a (110)-oriented chalcopyrite copper gallium diselenide surface (7.9 Å thick layer) was studied in PBEsol, where its average distance from each atom to its closest neighbor equals 2.361 Å, its vertical distance between the film's topmost and bottommost nuclei equals 6.671 Å and its shortest interatomic distance equals 2.309 Å.

A (110)-oriented surface of Na3Bi (sodium bismuthide) [Fm-3m, no. 225] (13.4 Å thick layer) was studied in r2SCAN, where its VBM depth below vacuum equals 3.47 eV.

Within PBEsol, a (111)-oriented OsRb2Br6 surface [Fm-3m, no. 225] (6.0 Å thick layer) is found to have a magnetic moment of 0.22 μB per atom.

Within r2SCAN, a neutral Al vacancy (site 3 of 3) in GaAl3O6 [R3] (40-atom cell, from the pure elements) is found to have an energy of formation of 12.83 eV.

In3Ag2CuNi6 [P-6m2, no. 187] was studied in PET-OMat-S (machine-learned potential), where its θD from elastic constants equals 273.1 K.

Within LDA, Cd incorporated on the Li sublattice in ilmenite-type lithium niobate (sublattice concentration 1/8) (remark: doubtful: it includes the strain energy of another functional's geometry) is found to have a substitution energy E_sub of 3.64 eV.

O substituting for N (site 4 of 4) in GeSi2N4 [Cc] (1 in 16) was studied in MACE-MPA-0+D3(BJ) (machine-learned potential), where its substitution energy E_sub equals -1.81 eV.

ordered Zr0.25Ti0.75N [C2/m, no. 12] was studied in LDA, where its N(E) within ~0.2 eV of EF equals 0.415 states/eV per atom.

ordered Al0.75In0.25N [Pm-3m, no. 221] was studied in PBE+D3, where its calculated band gap Eg equals 1.83 eV.

Within PET-MAD-S 1.6 (machine-learned potential), MoTaS4 [Pmmn, no. 59] (remark: doubtful: it includes the strain energy of another functional's geometry) is found to have an enthalpy of formation of -1.11 eV/atom.

a (100)-oriented Ti5HfN6 surface [C2/m, no. 12] (6.5 Å thick layer) was studied in PBE, where its average distance from each atom to its closest neighbor equals 2.095 Å, its vertical distance between the film's topmost and bottommost nuclei equals 4.500 Å and its shortest interatomic distance equals 2.030 Å.

A neutral vacant In site in Al2GaInO6 [R3, no. 146] (40 atoms/cell) was studied in PBEsol, where its total magnetic moment per cell equals 2.999 μB and its largest atomic spin magnetic moment equals 0.390 μB.

Within PBE0, a (001)-oriented B1 scandium nitride surface (11.3 Å thick layer) is found to have a calculated Eg^dir of 1.733 eV. Experiment gives bulk ScN (rock-salt, Fm-3m) a smallest direct gap of 2.1 eV.

ordered WSe1.5Te0.5 [P2_1/m, no. 11] was studied in PBE+D3(BJ), where its me* equals 0.54 mₑ.

Within PBEsol, a (100)-oriented surface of CsCrCl3 (cesium chromium trichloride) [C2/m, no. 12] (12.4 Å thick layer) (remark: not the ground state) is found to have a magnetic moment of 0.80 μB per atom.

Au incorporated on the Mg sublattice in ZnMgSiO4 [Imma, no. 74] (sublattice concentration 1/4) was studied in PBEsol (remark: doubtful: the moment doesn't fit the electron count, so bands are partly filled on this k-mesh), where its calculated widest band gap in the vicinity of the Fermi level equals 1.896 eV and its calculated E_gap (HOMO-LUMO) equals 0.000 eV.

TiGeSi [Fdd2, no. 43] was studied in LDA, where its a equals 4.845 Å, its b equals 8.548 Å, its cell length c equals 8.301 Å, its crystal density equals 5.742 g/cm³, its average distance from each atom to its closest neighbor equals 2.549 Å and its shortest interatomic distance equals 2.547 Å.

Within PBE+D3(BJ), an atomically thin sheet of ordered Cd0.5Zn0.5Cl2 [C2/m, no. 12] (2L) is found to have an average distance from each atom to its closest neighbor of 2.513 Å, a height difference Δz between the highest and lowest atoms of 8.980 Å and an avg. interlayer spacing of 5.919 Å.

The (101) surface of SrCu2As2 [I4/mmm] (11.6 Å film) was studied in PBEsol, where its electron work function equals 4.67 eV.

a (11-20)-oriented SnSi2Ge3 surface [P3m1, no. 156] (d_slab = 4.0 Å, hydrogen termination) was studied in PBE, where its EA equals 2.73 eV.

Within HSE06, a slab model of the (100) surface of SnO2 (tin dioxide) (~12 Å thick, outermost O replaced by S) is found to have a VBM depth below vacuum of 6.58 eV.

Within PET-OMAD-S (machine-learned potential), ZrGeSi4N8 [F-43m, no. 216] is found to have a speed of sound (shear waves, polycrystal) of 4.917 km/s and a θD from elastic constants of 773.9 K.

a (100)-oriented NiCuBaAs2 surface [I-4m2, no. 119] (8.4 Å thick layer) was studied in LDA, where its N(E) within ~0.2 eV of EF equals 0.743 states/eV per atom.

Within PBEsol, a neutral N antisite on the B site in a sheet of BN (boron nitride) (32 atoms/cell) is found to have a VBM depth below vacuum of 4.56 eV.